Simulation summary

With r2SCAN meta-GGA, we obtain for HfTe2 [P-3m1] a lowest optical phonon at the zone centre (negative if imaginary) of 88.88 cm⁻¹.
With SevenNet-l3i5 (machine-learned potential), we obtain for In2BPAs2 [Imm2] a lowest optical phonon at the zone centre (negative if imaginary) of 44.89 cm⁻¹.
Calculations on Pd2CuGa [P4/mmm] (ε_biax = +1.6% in the (001) plane) with PET-OMat-S (machine-learned potential) yield a lowest optical phonon at the zone centre (negative if imaginary) of 97.40 cm⁻¹.
With SevenNet-l3i5 (machine-learned potential), we obtain for Co3Pt2PdNi6 [Pmm2] a lowest optical phonon at the zone centre (negative if imaginary) of 70.42 cm⁻¹.
With DFT (PBEsol), we obtain for Ni5Si2 [C2/c] (remark: doubtful: it relaxed to a cell whose proportions differ from the given one's by over 8%) a lowest optical phonon at the zone centre (negative if imaginary) of 56.93 cm⁻¹.
With DFT (PBEsol), we obtain for CuSbN2 [I-42d] a lowest optical phonon at the zone centre (negative if imaginary) of 74.39 cm⁻¹.
With PET-MAD-S 1.6 (machine-learned potential), we obtain for Cd3HgSSe3 [P3m1] a lowest optical phonon at the zone centre (negative if imaginary) of 26.14 cm⁻¹.
Calculations on Lu5N3O3 [Pmm2] with SevenNet-l3i5 (machine-learned potential) yield a lowest optical phonon at the zone centre (negative if imaginary) of 26.53 cm⁻¹.
Calculations on NiMoCl6 [R-3] with HSE06 hybrid DFT yield a lowest optical phonon at the zone centre (negative if imaginary) of 103.8 cm⁻¹.
Calculations on MgAl2GeO6 [R-3] with DFT (PBEsol) yield a lowest optical phonon at the zone centre (negative if imaginary) of 203.8 cm⁻¹, a mean electronic relative permittivity of 3.180, an onset of strong absorption (10 per μm) of 5.349 eV, a reflectance at 589 nm of 8.819 %, a refractive index at 589 nm of 1.845 and an extinction coefficient at 589 nm of 0.000.
With DFT (PBEsol), we obtain for Mn5Pt [P-62m] a lowest optical phonon at the zone centre (negative if imaginary) of 171.9 cm⁻¹.
Calculations on Mn8C [Fm-3m] with r2SCAN meta-GGA (remark: doubtful) yield a lowest optical phonon at the zone centre (negative if imaginary) of 116.7 cm⁻¹.